First-principles data

Calculations on the (010) surface of PbCdOCl2 (P21/c) (12.1 Å film) with DFT (r2SCAN) yield a calculated band gap of 3.8 eV.